## bare monoclinic-phase HfO2 (-111) substrate, surface O atom (bonded to H and 2 Hf; 0.1 Å above the adsorbate-free surface's top heavy atom) beside reacted SiMe3(OH) (split into C3H9OSi (on Hf) and H (on O)), coverage = 0.76/nm2
r2SCAN on r2SCAN+rVV10 geometries results
remark: other products may be lower
atoms-in-molecules (AIM) charge on O in the ground state: -1.28 e
atoms-in-molecules (AIM) charge on O with the core vacancy present and its charge counted: -0.83 e

## hydroxyl-covered monoclinic ZrO2(001) with a bridging OH density of 7.5 × 10¹⁴ cm⁻², surface O atom (bonded to H and 2 Zr; accepting an H bond from O, donating an H bond to O; 0.2 Å below the adsorbate-free surface's top heavy atom) beside reacted acetylacetone (enol) (split into C5H7O2 (on Zr) and H (on O)), coverage = 0.93/nm2
r2SCAN on r2SCAN+rVV10 geometries results
remark: other products may be lower
atoms-in-molecules (AIM) charge on O in the ground state: -1.37 e
atoms-in-molecules (AIM) charge on O with the core vacancy present and its charge counted: -0.86 e

## (101) surface of α-cristobalite SiO2 with a single-silanol density of 4.9 nm⁻², surface O atom (bonded to H and Si, and to Mg of the adsorbate; 0.5 Å below the adsorbate-free surface's top heavy atom) beside the adsorbed product of the step O-Mg(EtCp)* + O3 → O-Mg(EtCpO3)* (earlier: Mg(EtCp)2 binds at O-H and loses EtCp as EtCpH), coverage = 0.61/nm2
r2SCAN on r2SCAN+rVV10 geometries results
remark: the product may have lower forms
atoms-in-molecules (AIM) charge on O in the ground state: -1.53 e
atoms-in-molecules (AIM) charge on O with the core vacancy present and its charge counted: -0.89 e

## clean surface of Al2O3 in the amorphous phase, surface O atom (bonded to 3 Al; 1.3 Å below the adsorbate-free surface's top heavy atom) beside intact adsorbed PH3, coverage = 0.90/nm2
r2SCAN on r2SCAN+rVV10 geometries results
remark: one small patch, and a learned potential made the glass
atoms-in-molecules (AIM) charge on O in the ground state: -1.65 e
atoms-in-molecules (AIM) charge on O with the core vacancy present and its charge counted: -0.93 e

## hydroxylated hexagonal La2O3(0001), with 10.0 OH per nm², surface O atom (bonded to H and 2 La, and to Al of the adsorbate; donating an H bond to O; 0.2 Å above the adsorbate-free surface's top heavy atom) beside the adsorbed product of the step O-AlEt2* + H2O → O-AlEt(OH)* + C2H6 (earlier: AlEt3 monomer binds at O-H and loses Et as C2H6), coverage 0.83 per nm²
r2SCAN on r2SCAN+rVV10 geometries results
remark: one of several forms of this termination; the surface is metastable, as it has a lower form; the product may have lower forms; a little less sure, as it converged slowly
atoms-in-molecules (AIM) charge on O with the core vacancy present and its charge counted: -0.91 e